Simulation summary

According to r2SCAN meta-GGA, an O atom (bonded to 1 In, 1 Ga and 2 Zn; 3.07 Å from the defect) at interstitial H (charge -1; as a hydroxyl; nearest metals Zn at 2.5 Å, In at 2.7 Å, In at 2.8 Å, In at 3.0 Å and Zn at 3.1 Å) in a-InGaZnO (In:Ga:Zn = 2:1:2) (remark: not checked against measurements; a learned potential made the glass; metals trap two of the electrons, and in HSE06 such forms are almost never as stable as charge +1; includes a lasting rearrangement of the glass; without the cell's charged background, about 0.2 eV higher per unit of positive charge; with the core hole its sign may differ) has an initial-state chemical shift of the O 1s binding energy from its mean in the defect-free film of 0.04 eV and a defect-induced initial-state shift in the O 1s binding energy of the same atom of -0.43 eV.

At the rev-vdW-DF2 level, N(ads) on the (Si,Ti)-terminated (210) face of TiSi (axes b < c < a, 1.0 N atoms/nm², most stable site) (remark: this method missed its lab check on pure metals) shows an adsorption energy of N relative to gas-phase NH₃ − 3/2 H₂ (negative = exothermic) of -0.39 eV.

According to HSE06 hybrid DFT, a missing Si atom adjacent to a Mg-for-Si substitution in 4H-SiC (minimum-energy configuration at every charge state) (remark: the spin is unsure; not checked against measurements) has a relaxation volume in charge state +1 with the Fermi level at the valence band maximum of 9.2 Å3, a relaxation volume for q = +1, EF at the CBM of 9.5 Å3, a gradient of formation energy against tensile biaxial strain, (001) plane, charge +1, p-type limit (EF at VBM) of -198 meV/%, a dE_f/dε for uniaxial stress ∥ [100] (ε > 0 in tension, q = +1, EF = E_VBM, min. over orientations) of -133 meV/% and a max. dE_f/dε over orientations (uniaxial stress ∥ [100], tensile ε > 0, q = +1, EF = E_VBM) of 23 meV/%.

At the r2SCAN meta-GGA level, CdS:I (wurtzite, P6₃mc) with I replacing 2.78% of the S atoms (5.5×10²⁰ cm⁻³) (regular array of uncharged dopant atoms, r2SCAN+rVV10-optimized cell of the undoped host, spin-orbit effects omitted) (remark: the same calculation in HSE06 missed its lab check) shows a ΔEBM (pristine host, rigid-band model, equal electron density) of 1.090 eV, a rigid-band electron optical effective mass of the undoped host at equal carrier density of 0.375 m_e and an unscreened plasmon energy of the undoped host at matched electron density in the rigid-band approximation (RBA) of 1.43 eV.

At the RPBE level, RuSi (Pm-3m) (under a constant hydrostatic pressure of 8 GPa, in shear on (110) along [001], other stresses relaxed, stress and strain counted from the hydrostatic state) (remark: past the first instability in r2SCAN) shows a τ_true(γ = 14%) of 12.7 GPa, a τ_true(γ = 17.5%) of 14.9 GPa, a τ_true(γ = 21%) of 16.3 GPa, a τ_true(γ = 24.5%) of 17.0 GPa, a τ_true(γ = 28%) of 17.3 GPa and a τ_true(γ = 31.5%) of 17.3 GPa.

At the r2SCAN ΔSCF on r2SCAN+rVV10 geometries level, a surface Ti atom (bonded to 8 Si, and to S of the adsorbate; level with the adsorbate-free surface's top heavy atom) beside reacted SO2 (split into 2 × O (on Si and Ti) and S (on Si and Ti)) on bare C54-TiSi2(001) (coverage 0.64 per nm²) (remark: its lab check passed, but had no case like this; the thin slab distorts; the surface is metastable, as it has a lower form; other products may be lower) shows a binding energy offset of the titanium 2p3/2 photoemission peak from the substrate's own peak of 0.62 eV, an initial-state contribution to the Ti 2p3/2 core-level shift relative to the substrate peak of 0.88 eV and a final-state component of the Ti 2p3/2 CLS (referenced to the substrate line) of -0.26 eV.

According to optB88-vdW//rev-vdW-DF2, splitting of CHCHCCH(O)CH₂CHCC* into co-products CHCHCCHO* and CH₂CHCC* on the (100) face of rhodium (remark: not checked against measurements) has a reaction energy for separately adsorbed reactants and products of -0.80 eV.

At the r2SCAN on HSE06 geometries level, a S-for-O substitution adjacent to a N-for-O substitution in m-HfO₂ (charge 0, spin 1/2, on the O site with 4 Hf at a mean 2.20 Å and the O site with 3 Hf at a mean 2.08 Å, about C1 symmetry, nucleus: Hf with 6 O at 2.04 to 2.25 Å and 1 N at 2.33 Å, 2.33 Å from the atom with the most spin) (remark: this charge is never the stable one; the isotropic part lacks core polarization) shows a ¹⁷⁷Hf isotropic hyperfine parameter a_iso of 50.0 MHz and a ¹⁷⁷Hf dipolar HFC A_dip (A∥ = A_iso + 2A_dip) of 7.71 MHz.